First-principles data

1. AlB2N2P in I-4m2, (1 0 0) surface plane, 5.9 Å film: DFT-LDA (remark: doubtful: it includes the strain energy of another functional's geometry) surface formation energy 1.35 J/m2
2. CaZnAs in C2/m, (0 1 0) surface plane, 4.2 Å film: TM (remark: doubtful: it includes the strain energy of another functional's geometry) surface formation energy 0.81 J/m2
3. HfTaC2 in P4/nmm, (1 0 0) surface plane, 6.4 Å film: DFT (PBEsol) surface formation energy 3.72 J/m2
4. V4Mo5 in C2/m, (1 1 0) surface plane, 3.7 Å film: DFT (PBEsol) surface formation energy 3.27 J/m2
5. FeRh5Ga4 in P4/mmm, (1 0 1) surface plane, 11.7 Å film: HSE06 hybrid DFT (remark: doubtful: it includes the strain energy of another functional's geometry) surface formation energy 2.17 J/m2
6. Mg2Pd in I4/mcm, (1 0 0) surface plane, 6.3 Å film: r2SCAN+SOC (remark: doubtful: it includes the strain energy of another functional's geometry) surface formation energy 1.28 J/m2
7. Mg4La2PtPd in Amm2, (0 1 0) surface plane, 4.3 Å film: r2SCAN meta-GGA surface formation energy 0.88 J/m2
8. YNiCuZn in R3m, (11-20) surface plane, 6.2 Å film: DFT (PBEsol) surface formation energy 1.51 J/m2
9. La6CSb2 in Fm-3m, (111) surface, 11.5 Å film: r2SCAN meta-GGA surface formation energy 0.64 J/m2
10. K2IrO4 in C2/m, (0 0 1) surface plane, 17.4 Å film: r2SCAN meta-GGA surface formation energy 0.43 J/m2
11. copper germanide in P63/mmc, (10-10) surface plane, 13.6 Å film: DFT (PBEsol) surface formation energy 1.21 J/m2
12. MoNiCu2 in P4mm, (110) surface, 9.1 Å film: MS-PBEl (remark: doubtful: it includes the strain energy of another functional's geometry) surface formation energy 2.26 J/m2
13. Ag2Cu5 in R-3m, (11-20) surface plane, 4.0 Å film: r2SCAN+D3(BJ)-ATM surface formation energy 1.61 J/m2
14. Au3Ag in P63/mmc, (0001) surface plane, 7.2 Å film: MS0 surface formation energy 0.81 J/m2
15. zinc cyanamide in R-3m, (11-20) surface plane, 9.7 Å film: PET-MAD-S 1.6+D3(BJ) (machine-learned potential) surface formation energy 0.63 J/m2
16. Mg3VRh4 in R-3m, (10-10) surface plane, 6.2 Å film: DFT (PBEsol) surface formation energy 2.08 J/m2